Computed values

Task: estimate the r2SCAN+rVV10 result for Ir (111) on bcc W (100), lattice match 4.
Answer: work of separation W_sep 6.11 J/m^2, d_min (film–substrate) 2.55 Å and contact potential difference Φ(Ir) − Φ(W) 1.21 eV

Q: What does r2SCAN+rVV10 with HSE06 band edges give for the BaSb2O6 (10-11)/Ta2O5 (100) heterojunction?
A: The band offset VBM(BaSb2O6) − VBM(Ta2O5) is -0.639 eV and the band offset CBM(BaSb2O6) − CBM(Ta2O5) is -0.460 eV.

Task: estimate the r2SCAN+rVV10 with HSE06 band edges result for a film of Pd (111) on HfO2 (110) (polar orthorhombic hafnia type).
Answer: φBn 3.46 eV

Q: What does r2SCAN+rVV10 give for a film of NiAl (110) on ZrO2-terminated cubic perovskite-type BaZrO3 (001) (remark: this method failed a lab check: a work of adhesion's change between two substrates)?
A: The work of separation W_sep is 1.30 J/m^2, the work of adhesion (capped at twice the metal surface energy) is 1.30 J/m^2 and the wetting angle is 110 deg.

Q: What does r2SCAN+rVV10 with HSE06 band edges give for the ferroelectric orthorhombic ZrO2 (210)/LaNbO4 (010) heterojunction?
A: The band offset VBM(ZrO2) − VBM(LaNbO4) is 0.417 eV and the band offset CBM(ZrO2) − CBM(LaNbO4) is 0.657 eV.

Q: What does r2SCAN+rVV10 with HSE06 band edges give for Ti3O (10-11)/CsBr (110), lattice match 2 (remark: this method failed a lab check: a barrier's change between two metals on one substrate)?
A: The φBn is 0.794 eV and the φBp is 4.77 eV.

Task: estimate the r2SCAN+rVV10 with HSE06 band edges result for Fm-3m PbTe(111) on F-43m GaAs(111)A, fit 3.
Answer: band offset VBM(PbTe) − VBM(GaAs) -0.109 eV and band offset CBM(PbTe) − CBM(GaAs) -1.03 eV

Task: estimate the r2SCAN+rVV10 with HSE06 band edges result for Pna21 ZnSiN2(010) on R-3m Bi2Te2Se(0001).
Answer: band offset VBM(ZnSiN2) − VBM(Bi2Te2Se) -1.34 eV and band offset CBM(ZnSiN2) − CBM(Bi2Te2Se) 3.24 eV

Q: What does r2SCAN+rVV10 give for triclinic Zr7N8 (P-1)?
A: The adhesion energy per unit area on Cu(111) calculated with r2SCAN+rVV10 is 1.84 J/m^2, the γ_int with Cu(111) (r²SCAN+rVV10) is 1.69 J/m^2 and the r2SCAN+rVV10 wetting ratio with Cu(111) is 0.49.

Task: estimate the r2SCAN+rVV10 result for MnGa (001) on Sm2O2S (01-11), lattice match 3.
Answer: d_min (film–substrate) 2.11 Å

Task: estimate the r2SCAN+rVV10 result for CaMg2As2 (10-11) on Zn2SnO4 (001) [spinel (100)].
Answer: work of separation W_sep 1.48 J/m^2, d_min (film–substrate) 2.00 Å and interface dipole (ID) -0.237 eV

Task: estimate the r2SCAN+rVV10 result for P6/mmm YSi2(11-20) on Pmn21 Cu2ZnSiS4(010) (remark: this method failed a lab check: work of separation).
Answer: work of separation W_sep 0.743 J/m^2